DFT results

LAK on r2SCAN geometries gives a Zn atom (bonded to 4 O; 3.72 Å from the defect) at an O vacancy (charge 0; the missing O was bonded to 1 In, 1 Ga and 1 Zn; nearest metals Ga at 1.7 Å, Zn at 1.8 Å, In at 2.4 Å, Zn at 3.2 Å and In at 3.4 Å) in glassy InGaZnO₄ (remark: such values missed their lab check; a learned potential made the glass) a ⁶⁷Zn C_Q of 17.9 MHz.
rev-vdW-DF2//r2SCAN+rVV10 gives the reaction Hf(OiPr)4 → C12H27HfO4* + H* (by C-H scission; Hf(OiPr)4 = tetraisopropoxohafnium) at a full inhibitor layer of butanethiol (bound by BuSH → C4H9S* + ½ H2; 6.1 per nm²), less one molecule per cell, on bare copper(111) (1.48 nm² supercell) (remark: not checked against measurements; an unconfirmed saddle) a TS energy relative to separated reactants of 1.23 eV, an ETS − EIS, with the adsorbed state as initial state (IS) of 2.00 eV and an ETS(inhibited) − ETS(uninhibited), each at its best site of 1.63 eV.
PBE0-D3(BJ)/SMD//B3LYP-D4 with 12 explicit outer waters predicts that the aqueous half-reaction [FeF4(H2O)2]⁻ + e⁻ ⇌ [FeF4(H2O)2]²⁻ (remark: the method's mean absolute error on like measurements is 0.19 V; a structure keeps a stray imaginary mode) has a standard half-cell reduction potential versus SHE of 0.04 V.
r2SCAN ΔSCF gives a defect pair of a Sb substitutional and N in an interstitial position (Sb_Si–Nᵢ) in diamond cubic Si in Fd3̄m (charge 0, atom: Si with 1 N at 1.79 Å, 3 Si at 2.27 to 2.34 Å and 1 Sb at 2.78 Å, 1.8 Å from the defect) (remark: such values missed their lab check; one k-point can split like atoms by about 0.3 eV; the frozen core may make Si's shifts 10 to 20% too large) a Si 2p core-level binding energy shift from the defect-free crystal of 0.38 eV, an initial-state contribution to the Si 2p core-level shift relative to the perfect crystal of 0.35 eV and a final-state contribution to the Si 2p core-level shift relative to the perfect crystal of 0.03 eV.
r2SCAN+rVV10//rev-vdW-DF2 predicts that the decomposition of *CCHCHCCHC to *CHCCHCHC and *C on O-modified Rh(111) (O adatom coverage 6.0 nm⁻²) (surface cell area 1.01 nm²) (remark: not checked against measurements; the slab's lower magnetic state isn't used) has an energy of reaction with all species adsorbed separately of 0.24 eV.
optB88-vdW//rev-vdW-DF2 predicts that the reaction C2* → 2 C* on Mo(321) (remark: the same calculation in rev-vdW-DF2 missed its lab check) has a transition-state energy relative to the adsorbed reactant of 1.66 eV.
optB86b-vdW gives monolayer WS2 on a polar monolayer of CuBiP2S6 (2×2 on 1×1 cells, the polar layer strained to fit, the polar layer's dipole away from WS2, which lies on its side without the Cu) (remark: not checked against measurements) a theoretical band gap of 1.50 eV.
rev-vdW-DF2 on r2SCAN+rVV10 geometries gives free-standing monolayer h-BN with a single N vacancy (in a periodic sheet of 71 atoms) a total magnetic moment of 1 μB.
one-shot HSE06 on r2SCAN+rVV10 orbitals and geometries predicts that the 6-cation-layer rutile (P42/mnm) SnO₂(101) slab in vacuum (NH₃ coverage of 1 per 27 Å² on each side) (remark: not checked against measurements; sensitive to the arrangement of H) has a change in ionization potential relative to the bare film (from the bulk VBM, averaged over both surfaces) of -2.47 eV.
r2SCAN on r2SCAN+rVV10 geometries gives a surface Ti atom (bonded to 5 N, and to N of the adsorbate; 0.1 Å below the adsorbate-free surface's top heavy atom; one of 2 alike) beside the adsorbed product of the step Hf(NMe2)4 → Hf(NMe2)3* + NMe2* on TiN(100) (clean surface) (adsorbate coverage of 0.86 per nm²) (remark: the program warned about the relaxation's electronic state; the product may have lower forms) a ground-state partial charge on Ti from Bader analysis of 1.79 e and an atoms-in-molecules (AIM) charge on Ti with the core vacancy present and its charge counted of 1.42 e.
r2SCAN+rVV10 gives perovskite-type BaTiO₃ in which aluminum replaces 1 of the titanium atoms and fluorine replaces 1 of the oxygen atoms in 8 formula units (stress-free Cm structure, most stable atomic arrangement found) (remark: not checked against measurements) a greatest distance of any O atom from its ideal site of 0.06 Å and a greatest distance of any F atom from its ideal site of 0.11 Å.
r2SCAN with semicore states gives a Zn atom (bonded to 4 O at 1.92 to 2.09 Å) in amorphous In-Ga-Zn oxide (In:Ga:Zn = 1:1:4) (defect-free, quenched sample 1) (remark: such values missed their lab check; a learned potential made the glass) a ⁶⁷Zn C_Q of 20.8 MHz.
r2SCAN meta-GGA predicts that an In atom (bonded to 6 O at 2.09 to 2.31 Å) in a-InGaZnO (In:Ga:Zn = 3:1:2) (pristine, quenched model 1) (remark: such values missed their lab check, which had only other elements; a learned potential made the glass) has a ¹¹⁵In quadrupole coupling C_Q (eQV_zz/h) of 209 MHz and an EFG asymmetry parameter η of 0.72.
LAK predicts that O_i in a TiN(001)/a-Ta₂O₅/TiN(001) stack with 5.2 extra O atoms/nm² (interface #1, 1.8 Å from the electrode's outermost atomic layer, 8.6×10¹³/cm²) (remark: one site in one model; includes a wider rearrangement of the stack; not checked against measurements) has an E^f at EF of the metal electrode, vs. O₂ molecules of -1.58 eV.
optB88-vdW//rev-vdW-DF2 predicts that N(CH₃)₃* → CH₃N(CH₂)CH₃* + H* on Co(0001) (remark: the same calculation in rev-vdW-DF2 missed its lab check) has a transition-state energy relative to the adsorbed reactant of 0.95 eV and an energy of the activated complex relative to the reactant in the gas phase of -0.15 eV.
PW6B95-D3(BJ)//ωB97X-D3(BJ) gives the homogeneous gas reaction in which Ni(CO)₃ oxidatively adds NH₃ to afford NiH(NH₂)(CO)₃ (remark: the same calculation in ωB97M-V missed its lab check on transition metals' reaction enthalpies; a species has a lower, rearranged form) a molar reaction enthalpy ΔrH at T = 298 K of 155.6 kJ mol⁻¹.
PBE0-D3(BJ) on r2SCAN+rVV10 geometries gives the reaction Si-H + HF → Si-F + H2 of one molecule with one Si-H bond in Si-rich a-SiN:H with 13 at.% H (Si₅₂N₅₆H₁₆ model) (avg. over 3 typical bond sites) (remark: the same calculation in r2SCAN+rVV10 missed its lab check on reaction energies; the glass is a bond-switching model) a reaction energy (relative to the gas-phase molecule and pristine glass, by-product in the gas phase, negative if exothermic) of -1.21 eV.
r2SCAN-D4//ωB97X-D3(BJ) gives the homogeneous gas reaction in which RhCl(CO) oxidatively adds SiH₄ to afford RhH(SiH₃)Cl(CO) (remark: the same calculation in ωB97M-V missed its lab check on transition metals' reaction enthalpies) a molar reaction enthalpy ΔrH at T = 298 K of -206.6 kJ mol⁻¹.
ωB97M-V//ωB97X-D3(BJ) gives the gas-phase dissociation Ti(OH)4⁻ → Ti(OH)3⁻ + OH (remark: not checked against measurements) a D(0 K) of 4.67 eV.
HSE06 ΔSCF gives a Si atom (bonded to 4 O at 1.59 to 1.64 Å; 5.4 Å into the amorphous SiO2 from the interface) in a stack of SiO2 on Si(111) (remark: atoms' shifts narrowly missed their lab check; one small model of the interface; the frozen core made Si's shifts 12% too large in test molecules; includes this model's interface dipole) a core-level shift (CLS) of Si 2p from its mean binding energy at interior sites of the silicon layer of 4.07 eV.
scalar-relativistic r2SCAN predicts that an isolated Ar⁰–Re⁰ atom pair (lowest electronic state found, positive when Re carries the partial positive charge) has a dipole moment function μ(R) at R = 1.3 Å of 0.41 D, a dipole moment function μ(R) at R = 1.4 Å of 0.14 D, a dipole moment function μ(R) at R = 1.5 Å of -0.20 D, a dipole moment function μ(R) at R = 1.6 Å of -0.56 D, a dipole moment function μ(R) at R = 1.8 Å of -1.22 D and a dipole moment function μ(R) at R = 2 Å of -3.61 D.
r2SCAN ΔSCF gives a defect pair of a Si dopant on a Hf site and H in an interstitial position (Si_Hf–Hᵢ) in m-HfO₂ (charge -1, atom: O with 3 Hf at 2.06 to 2.11 Å, 2.0 Å from the defect) (remark: such values missed their lab check) an O 1s core-level shift relative to the same site in the perfect crystal of -0.97 eV, an O 1s core-level binding energy shift relative to the average over O sites in the perfect crystal of -0.73 eV, an initial-state component of the oxygen 1s XPS chemical shift, referenced to the same crystallographic site in the defect-free host of -0.93 eV and a final-state term of the O 1s CLS (referenced to the equivalent site in the defect-free bulk) of -0.04 eV.
RPBE//r2SCAN+rVV10 gives the reaction Sb (second layer) + Si (top layer) → Sb (top layer) + Si (second layer) (direct exchange between the top two layers; the two bonded atoms swap places directly, with no adatom or vacancy to help) on clean silicon (001) 2×1 surface under an equibiaxial in-plane strain of +1.5% (2.44 nm² surface cell) (remark: not checked against measurements; a bare dimer is flat rather than buckled in some state; its electronic state is in doubt; on this stretched face a flat dimer may be lower) an E_act of 0.89 eV.
r2SCAN + Landauer transport gives the C54 TiSi2(001) / 4 atomic planes of rock-salt TiN(001) / C54 TiSi2(001) junction (listed from the bottom up, matched at 5:12:5 surface cells, strained by up to 3.9%, each crystal's close-packed rows turned from the last one's by 15° then 15°, with a the shortest axis and c the longest) (remark: this method missed its lab check on sharp joins of pure metals; an idealized interface; may not be converged) a RA of 3.86 fΩ m², a mean electron reflectance of 66.7 % and a specific Landauer conductance (per unit area) of 0.1728 ×10¹⁵ S/m².
CCSD(T)//ωB97X-D3(BJ) predicts that the gas-phase dissociation GaF3(CO) → GaF2(CO) + F (remark: not checked against measurements) has a bond dissociation energy at 0 K of 5.56 eV.
transition-state theory on r2SCAN+rVV10 gives the reaction HfCl4 → HfCl3* + Cl* at a full inhibitor layer of 3-hexyne (bound by hexyne → C6H9* + ½ H2; 3.2 per nm²) on bare ruthenium(0001) (surface cell area 1.57 nm², p = 10 Pa) (remark: not checked against measurements; an unconfirmed saddle; the product can fall back, so it assumes a further step that takes 1 s; with estimated vibrations) a log10 of the net rate per site in s⁻¹ at 150 °C, ignoring competing reactions of -16.3, a log10 of the net rate per site in s⁻¹ at 250 °C, ignoring competing reactions of -15.7 and a log10 of the net rate per site in s⁻¹ at 350 °C, ignoring competing reactions of -15.3.
harmonic transition-state theory on r2SCAN+rVV10//rev-vdW-DF2 predicts that HCHO(a) → HCO(a) + H(a) on the Al-terminated (001) face of θ-CuAl₂ (remark: the same calculation in rev-vdW-DF2 missed its lab check on barriers) has a log10 of the forward rate coefficient in s⁻¹ at 200 °C of -2.5, a log10 of the forward rate coefficient in s⁻¹ at 300 °C of 0.3, a log10 of the forward rate coefficient in s⁻¹ at 400 °C of 2.3, a log10 of the backward rate constant in site⁻¹ s⁻¹ at 300 °C and unit coverages of 6.3 and a log10 of the reaction probability per gas-surface collision at 300 °C of 0.0.
ωB97X-D3(BJ) gives the gas-phase abstraction pathway from GaF₃ + H to GaF₂ + HF a 298 K reaction entropy at 1 bar of 45.7 J/(mol K) and a vibrational zero-point term in ΔrH of 17.0 kJ mol⁻¹.
ωB97X-D3(BJ) gives the gas-phase reaction SiCl3(CH2CH2CH3) + Si(O)(OSiH3)3 → SiCl3(CH2CH2CH2) + Si(OH)(OSiH3)3 (second reactant: a molecular model of a non-bridging oxygen, which is an Si-O radical; surface modeled: silica) a C–H interatomic distance for the bond that reacts in the first reactant of 1.10 Å, a Mayer bond order of the first reactant's reacting carbon–hydrogen bond of 0.97 and a net atomic charge on the first reactant's reaction-site C from Hirshfeld population analysis of -0.12 e.
r2SCAN-D4/SMD//B3LYP-D4 gives the aqueous cleavage of the Si-O bond of Si(OH)3-OSi(OH)3 (a cluster model of SiO2) by HF with acetic acid (3 further explicit waters, etchant at 1 mol/L, its parts already together, associative path) (remark: this method missed its lab check) a relative free energy of the product complex (PC) at 25 °C, with the sum of the isolated reactants set to zero of -5.2 kJ mol⁻¹.
HSE06 hybrid DFT predicts that an Ir dopant on an Al site (IrAl) in wurtzite AlN in P6₃mc (ground-state structure at each charge state q) (remark: not checked against measurements) has a Fermi level above EV at which the stable charge state changes between +2 and +1, for a hydrostatic volume change of -1.5% of 1.568 eV, a Fermi level above EV at which the stable charge state changes between +2 and +1, for a hydrostatic volume change of +1.5% of 1.576 eV, a (+2/+1) charge transition level above the VBM at -2% biaxial strain in the (001) plane of 1.797 eV, a (+2/+1) charge transition level above the VBM at +2% biaxial strain in the (001) plane of 1.351 eV, a defect level E(+2/+1) − Ev in the most stable orientation, uniaxially stressed along [100] to -1% strain of 1.573 eV and a defect level E(+2/+1) − Ev in the most stable orientation, uniaxially stressed along [100] to +1% strain of 1.493 eV.
transition-state theory on r2SCAN+rVV10 predicts that the reaction O-H* + MoOF4 → O-MoOF3* + HF on a-TiO₂ slab with 4.1 surface OH per nm² (surface cell area 1.46 nm², p = 10 Pa) (remark: this method missed its lab check on sticking probabilities; one patch of a glass that a learned potential made) has a log10 of the net rate per site in s⁻¹ at 150 °C, ignoring competing reactions of 4.1, a log10 of the net rate per site in s⁻¹ at 250 °C, ignoring competing reactions of 4.2, a log10 of the net rate per site in s⁻¹ at 350 °C, ignoring competing reactions of 4.1 and a log10 of the net rate per site in s⁻¹ at 450 °C, ignoring competing reactions of 3.9.